At the r2SCAN meta-GGA level, orthorhombic Zr6NiN4 (Cmcm, orthorhombic) shows a nickel electric field gradient (Vzz) of 5.69 ×10²¹ V/m², an asymmetry parameter of the electric field gradient at Ni of 0.58, a Ni quadrupolar coupling magnitude of 22.3 MHz and a highest nuclear quadrupole resonance frequency of nickel of 11.8 MHz. According to r2SCAN meta-GGA, tetragonal Pd3NiCa2Sb4 (P-4m2, tetragonal) has a calcium electric field gradient (Vzz) of 0.68 ×10²¹ V/m², an asymmetry parameter of the electric field gradient at Ca of 0.03, a Ca quadrupolar coupling magnitude of 0.673 MHz, a highest nuclear quadrupole resonance frequency of calcium of 0.144 MHz, a nickel electric field gradient (Vzz) of -0.51 ×10²¹ V/m² and an asymmetry parameter of the electric field gradient at Ni of 0.00. According to r2SCAN meta-GGA, orthorhombic Pd2LaCa3 (Pmc21, orthorhombic) has a lanthanum electric field gradient (Vzz) of 4.61 ×10²¹ V/m², an asymmetry parameter of the electric field gradient at La of 0.53, a La quadrupolar coupling magnitude of 23.0 MHz and a highest nuclear quadrupole resonance frequency of lanthanum of 4.78 MHz. According to r2SCAN meta-GGA, tetragonal Cu2Fe (I4/mmm, tetragonal) has an iron electric field gradient (Vzz) of 6.03 ×10²¹ V/m², an asymmetry parameter of the electric field gradient at Fe of 0.00, a copper electric field gradient (Vzz) of -0.57 ×10²¹ V/m², an asymmetry parameter of the electric field gradient at Cu of 0.00, a Cu quadrupolar coupling magnitude of 3.03 MHz and a highest nuclear quadrupole resonance frequency of copper of 1.51 MHz. According to r2SCAN+rVV10, La5Zr2S12 (C2/m) has a zirconium electric field gradient (Vzz) of 1.11 ×10²¹ V/m², an asymmetry parameter of the electric field gradient at Zr of 0.77, a Zr quadrupolar coupling magnitude of 4.71 MHz and a highest nuclear quadrupole resonance frequency of zirconium of 1.29 MHz. According to r2SCAN+rVV10, FrBr4 (P21/c) has a francium electric field gradient (Vzz) of 4.85 ×10²¹ V/m² and an asymmetry parameter of the electric field gradient at Fr of 0.96. At the r2SCAN+rVV10 level, triclinic C13H19F2NO5 (P-1, triclinic) shows a nitrogen electric field gradient (Vzz) of -5.27 ×10²¹ V/m², an asymmetry parameter of the electric field gradient at N of 0.55, a N quadrupolar coupling magnitude of 2.61 MHz and a highest nuclear quadrupole resonance frequency of nitrogen of 2.31 MHz. According to r2SCAN meta-GGA, Sc3Rh2IrSn3 (P-62m) has a scandium electric field gradient (Vzz) of 0.74 ×10²¹ V/m², an asymmetry parameter of the electric field gradient at Sc of 0.49, a Sc quadrupolar coupling magnitude of 3.94 MHz, a highest nuclear quadrupole resonance frequency of scandium of 0.824 MHz, a rhodium electric field gradient (Vzz) of 15.9 ×10²¹ V/m² and an asymmetry parameter of the electric field gradient at Rh of 0.00.